DFT results

ordered Ba0.05Ca0.95 (space group P4/mmm)
functional: r2SCAN
plasma frequency: 2.76 eV
rms Fermi velocity: 3.11 ×10⁵ m/s
resistivity times mean free path: 22.0 ×10⁻¹⁶ Ω m²
lowest plasma frequency: 2.22 eV
highest plasma frequency: 3.00 eV
resistivity times mean free path along best axis: 19.2 ×10⁻¹⁶ Ω m²

InCrTe2 (space group P-3m1)
functional: r2SCAN+rVV10
plasma frequency: 2.26 eV
rms Fermi velocity: 4.13 ×10⁵ m/s
resistivity times mean free path: 43.9 ×10⁻¹⁶ Ω m²
lowest plasma frequency: 2.00 eV
highest plasma frequency: 2.38 eV
resistivity times mean free path along best axis: 37.3 ×10⁻¹⁶ Ω m²